First-principles data

At the DFT-PBE level, the (100) facet of monoclinic W3Ge2Si4 [C2/m, No. 12] (8.0-Å-thick slab) shows a WF of 4.53 eV.
According to PBE+D3(BJ), substitutional P on the Te site (P_Te) (site 2 of 3) in trigonal BiTe [P-3m1, No. 164] (on 1 of 18 sublattice sites) (remark: doubtful) has a total spin moment per cell of 0.353 μB and a highest spin magnetic moment among all atomic sites of 0.022 μB.
At the revTPSS level, Sc2AlInN4 [Cm] shows a me* of 0.50 m_e.
At the DFT-PBEsol level, CuAgBr2 [P-4m2] shows an atomic volume of 25.0 Å3/atom.
According to DFT-PBE, a sheet of TlF-I [P4/nmm] (1 layer) has a harmonic average of the effective mass of holes over crystal directions of 1.061 m_e.
According to HSE06@PBE, the (100) facet of tetragonal ZrO2 (9.1-Å-thick slab) has a theoretical smallest direct gap of 4.903 eV. Experiment gives ZrO2 (tetragonal, P42/nmc) a smallest direct gap of 5.87 eV (film, nanostructure, 5 nm layers in Al2O3 nanolaminate, Al2O3 absorption subtracted, optical transmission and reflection).
According to r2SCAN+D3(BJ), a sheet of tetragonal BiOI [P4/nmm] (3 layers) has a nearest-neighbor distance averaged over all atoms of 2.686 Å, an out-of-plane distance between the outermost atoms of 24.67 Å and an average spacing between adjacent layers of 9.257 Å.
According to DFT-PBEsol, monoclinic Ta2O5 [Cm, No. 8] has a theoretical largest spacing between adjacent energy levels near the Fermi level of 3.135 eV and a theoretical E_LUMO − E_HOMO of 3.135 eV. In experiments on Ta2O5 (phase not stated), the band gap is 4.0 eV.
According to PET-OMat-S (machine-learned potential), a neutral vacant Se site (Va_Se) (next to 3 W) in hexagonal ordered W0.5Mo0.5Se2 [P-6m2, No. 187] (pure-element reservoirs, 24-atom supercell) (remark: doubtful: it includes the strain energy of another functional's geometry) has a formation energy E_f of 3.24 eV.
According to PET-OMat-S (machine-learned potential), a neutral Al vacancy in RhCoAl2 [P4/mmm] (32-atom cell, from the pure elements) has a formation energy E_f of 2.76 eV.
According to DFT-PBEsol, Y substituting for Hf in monoclinic HfO2 [P21/c] (1 in 8) has a unit-cell parameter a of 5.195 Å, a unit cell dimension b of 5.183 Å, a unit-cell edge length c of 5.300 Å, an average nearest-neighbor distance at the 7-coordinate dopant site of 2.260 Å and a volume change per atom of 2.606 %.
At the HSE06@PBE level, a two-dimensional (2D) nanosheet of rhombohedral ZnCl2 [R-3m, No. 166] (2-layer-thick film) shows a theoretical smallest direct gap of 5.870 eV.
At the vdW-DF level, HfZrCN [P3m1] shows a N(E) within ~0.4 eV of EF of 0.317 states/eV per atom.
According to DFT-PBE, K2AuSb [Cmcm] (remark: doubtful) has an average ε∞ of 7.716 and a directionally averaged long-wavelength refractive index of 2.778.
At the DFT-r2SCAN level, the (100) surface of Cd3SSeTe [Imm2] (8.9 Å film) (remark: doubtful: it includes the strain energy of another functional's geometry) shows a specific surface energy of 0.32 J/m^2.
At the DFT-PBEsol level, a neutral O interstitial (O_i) in wurtzite CdO (biaxially strained by -1% in the (0001) plane, cell of 36 atoms) shows a maximum host-atom displacement Δr_max of 0.890 Å.
At the PET-OMat-S (machine-learned potential) level, a neutral In vacancy (site 3 of 3) in InGaTe2 [Pm] (24-atom cell, from the pure elements) shows a formation energy E_f of 0.59 eV.
At the DFT-PBEsol level, the (001) facet of tetragonal Cu2Ni [I4/mmm, No. 139] (21.1-Å-thick slab) (remark: doubtful) shows a N(E) within ~0.2 eV of EF of 0.675 states/eV per atom.
At the DFT-PBE level, a neutral vacant Au site (Va_Au) in B2 ZnAu [Pm-3m, No. 221] (in the gold-rich limit, using a cell of 32 atoms) shows a formation energy E_f of 0.48 eV.
At the rSCAN level, substitutional Zn on the Al site (Zn_Al) in AlTa3C2 MAX phase (25% Zn-doped) shows a N(E) within ~0.4 eV of EF of 0.264 states/eV per atom.
At the DFT-PBE level, the (010) facet of orthorhombic PbCsBr3 (4.5-Å-thick slab) shows a theoretical smallest direct gap of 3.886 eV.
According to DFT-PBE, the (11-20) facet of rhombohedral ordered In0.5Ga0.5P0.5Sb0.5 [R3m, No. 160] (4.3-Å-thick slab) has a nearest-neighbor distance averaged over all atoms of 2.476 Å, a slab thickness between the outermost nuclei of 3.237 Å and a minimum atomic pair distance r_min of 2.322 Å.
At the SevenNet-l3i5 (machine-learned potential) level, a neutral Al vacancy in In2AlNP2 [P3m1] (24-atom cell, from the pure elements) shows a formation energy E_f of 2.08 eV.
According to DFT-r2SCAN, the (110) facet of tetragonal Ti2HfN3 [I4/mmm, No. 139] (4.3-Å-thick slab) (remark: doubtful: it includes the strain energy of another functional's geometry) has a specific surface energy of 1.54 J/m^2.
At the DFT-PBE level, orthorhombic AlYLiSi2 [Imm2, No. 44] shows a N(E) within ~0.2 eV of EF of 0.467 states/eV per atom.
At the DFT (LDA) level, the (11-20) facet of hexagonal CdTe (9.2-Å-thick slab) shows an electron affinity of 4.12 eV. Measurements on CdTe (F-43m) find an electron affinity of 4.2 eV.
At the HSE06@PBE level, a two-dimensional (2D) nanosheet of monoclinic In3Se2S [Cm, No. 8] (1L) shows a theoretical electronic band gap of 2.46 eV.
At the DFT-PBE level, monoclinic PtFeGeSi [P2_1, No. 4] (remark: doubtful) shows a unit-cell parameter a of 4.722 Å, a unit cell dimension b of 4.651 Å, a unit-cell edge length c of 5.159 Å, a D_calc of 10.31 g/cm3, a nearest-neighbor distance averaged over all atoms of 2.331 Å and a conventional-cell β of 91.23 deg.
According to DFT-PBEsol, substitutional Sb on the Zn site (Sb_Zn) in trigonal ZnMg2O3 [P-3m1, No. 164] (on 1 of 6 sublattice sites) has an energy of substitution of 3.25 eV.
According to vdW-DF2, the (010) surface of WMoO5 [Amm2] (9.3 Å film) has a theoretical electronic band gap of 0.00 eV.
According to DFT-r2SCAN, the (10-10) facet of trigonal Ni2Pd [P-3m1, No. 164] (4.6-Å-thick slab) has a N(E) within ~0.2 eV of EF of 0.954 states/eV per atom, an electron spin polarization in an energy window around EF of -70.70 % and a highest spin magnetic moment among all atomic sites of 1.006 μB.
At the DFT-PBE level, a neutral vacant Nb site (Va_Nb) (next to 4 C and 2 N) in monoclinic Nb2Hf4C3N3 [Pm, No. 6] (24-atom host supercell) shows a N(E) within ~0.4 eV of EF of 0.179 states/eV per atom.